Q: What does HSE06 hybrid DFT give for a Ge<sub>Si</sub> center in 3C-silicon carbide (F-43m) (each chemical potential set to the energy per atom of the pure element) (remark: not checked against measurements)?
A: The defect formation energy E^f for a mid-gap Fermi level is 1.36 eV, the equilibrium charge state for a mid-gap Fermi level is 0.00 e and the formation energy in the 0 charge state with the Fermi level at the valence band maximum is 1.36 eV.